DFT results

1. BiAgBa$_{2}$ [Fm$\bar{3}$m, No. 225]: HSE06 hybrid DFT calculated smallest direct band-gap energy E$_{g}$,dir 0.81 eV
2. Pb$_{2}$C$_{2}$O$_{4}$Cl$_{2}$ [C2/m, No. 12]: HSE06 hybrid DFT calculated smallest direct band-gap energy E$_{g}$,dir 4.50 eV, calculated SOC-corrected band gap 4.19 eV, D$_{calc}$ 5.50 g/cc, energy relative to competing phases 55 meV atom⁻¹
3. WCd$_{2}$MgO$_{6}$ [I4/m, No. 87]: HSEsol calculated smallest direct band-gap energy E$_{g}$,dir 3.35 eV, D$_{calc}$ 7.85 g/cc, energy relative to competing phases 82 meV atom⁻¹
4. MnCuRb$_{2}$O$_{4}$ [I$\bar{4}$, No. 82]: DFT (PBE) calculated smallest direct band-gap energy E$_{g}$,dir 0.75 eV
5. lithium orthosilicate (Li$_{4}$SiO$_{4}$) [Cmcm, No. 63]: HSE06 hybrid DFT calculated smallest direct band-gap energy E$_{g}$,dir 7.35 eV
6. Gd2OsO7 [P21]: r2SCAN meta-GGA calculated smallest direct band-gap energy E$_{g}$,dir 1.34 eV
7. Nb2Rh2GaSb [I-42d]: HSE06 hybrid DFT calculated smallest direct band-gap energy E$_{g}$,dir 0.90 eV
8. RbOH·H2O [Cmc21]: HSE06 hybrid DFT calculated smallest direct band-gap energy E$_{g}$,dir 6.13 eV